Simulation summary

With DFT (r2SCAN), we obtain for phosphorus substituting for oxygen in m-hafnium oxide (3-fold O site, q = -1, relaxed with P off-center) an interatomic distance between P and the closest of the hafnium atoms neighboring it or its unrelaxed position of 2.37 Å, a k_stretch(P–Hf) for the Hf closest to P among those adjacent to it or to its initial site of 13.1 eV/Å², a P–Hf distance for the 2nd nearest Hf atom among the neighbors of P and of its initial site of 2.37 Å, a P–Hf bond-stretching force constant k (2nd closest Hf among the neighbours of P and of its original site) of 12.0 eV/Å², an interatomic distance from P to its 3rd nearest Hf among the neighbours of P and of its original site of 2.56 Å and a radial force constant for the 3rd shortest P–Hf contact (counting Hf atoms neighbouring P or its unrelaxed site) of 5.1 eV/Å².
With RPBE on r2SCAN+rVV10 geometries, we obtain for a zero-bias junction of w-Al0.67Sc0.33N(0001) with Ti-terminated TiN(111) on both sides (8 cation planes thick, ordered alloy with zigzag chains of the rarer cation, rock-salt TiN strained to fit the film, abrupt single-domain model, with 1 N removed and 1 O added for each outermost cation at its top interface, polarized toward the top interface) (remark: the same calculation in HSE06 missed its lab check; the electrode is strained by up to 5.6%; a band edge is near the Fermi level in r2SCAN+rVV10, so carriers may spill into the film) an n-type SBH (polarization away from the interface) of 0.39 eV, a Φn (P pointing toward the interface) of 0.02 eV, a Φp (P pointing away from the interface) of 2.38 eV and a p-type SBH (polarization into the interface) of 2.75 eV.
Calculations on the reaction Zr(cyclo[C(CH3)CHCCHCH])(MeCp)* → Zr(MeCp)* + cyclo[C(CH3)CHCCHCH]* on Al-terminated D023-ZrAl3(110) with harmonic transition-state theory on optB88-vdW//rev-vdW-DF2 (remark: the same calculation in rev-vdW-DF2 missed its lab check on barriers; the saddle has no imaginary mode on a rigid slab; the barrier may be too low, as DFT didn't follow the whole path; DFT didn't follow the whole path) yield a log10 of the reverse reaction rate per site in s⁻¹ at unit coverages and 300 °C of 4.8.
Calculations on the gas-phase proton-transfer reaction GeCl2I2 + HI → GeClI3 + HCl with ωB97X-D3(BJ) yield an activation entropy ΔS‡ at 298 K and 1 bar for the singlet pathway from isolated reactants of -151.1 J/(mol K) and a ZPE correction to the singlet barrier height measured from the isolated reactants of -1.3 kJ/mol.
With DFT-PBEsol, we obtain for the band of the As-H stretch of AsH2 bonded to Si (the higher in wavenumber of 2 such; one mode per cell) at the reacting site after the step AsH3(g) → AsH2* + H* (at the two atoms of one dimer (bare Si and bare C)) on clean Si(001)-(2×1) surface (2.4 nm² supercell) (remark: not checked against measurements; the product may have lower forms) an absolute IR intensity A per cell (E-field perpendicular to the surface) of 0.4 km/mol.
Calculations on a free-standing (001) film of 6 cation layers cut from monoclinic (P21/c) Hf0.5Zr0.5O2 (Hf and Zr in alternate planes, 2×1 cell, bare, doped with 1 Ta for Hf and 1 N for O per 53 Å² cell, dopants in the outermost cation layer at the face with the lower vacuum level before doping) with PBEsol on r2SCAN+rVV10 geometries (remark: not checked against measurements) yield a Ta incorporation energy (source: monoclinic TaON, sink: monoclinic HfO2) of -0.097 eV per Ta and a dopant-induced change in the vacuum energy difference across the slab (surface with higher E_vac before doping minus the opposite surface) of 0.37 eV.
Calculations on a short-circuited Pd(110)/Hf0.5Zr0.5O2(001)/Pd(110) capacitor with a polar Pca2_1 film (thickness: 8 cation planes, alloy: ordered, electrodes: fcc Pd strained to the film, model: abrupt single-domain, P reference: cubic fluorite, plane numbering: along P) with r2SCAN+rVV10 (remark: not checked against measurements; an electrode reconstructed) yield an avg. cation Bader charge, cation plane no. 1 of 2.61 e, an avg. cation Bader charge, cation plane no. 2 of 2.67 e, an avg. cation Bader charge, cation plane no. 3 of 2.67 e, an avg. cation Bader charge, cation plane no. 4 of 2.67 e, an avg. cation Bader charge, cation plane no. 5 of 2.67 e and an avg. cation Bader charge, cation plane no. 6 of 2.67 e.
Calculations on the third transition state in the aqueous cleavage of the Si-N bond of Si(NHSiH3)(NH2)2-NHSiH3 (a cluster model of silicon nitride) by two HF (3 further explicit waters, etchant at 1 mol/L, its parts already together, associative path; at this point: Si-F forms) with B3LYP-D4/C-PCM yield a length of the Si–N bond to the leaving group of 1.729 Å, an abs(ν_imag) of 72 cm^-1, a d(Si–F) of the forming bond of 2.622 Å and an angle between the incoming and leaving groups at the reaction center of 172 °.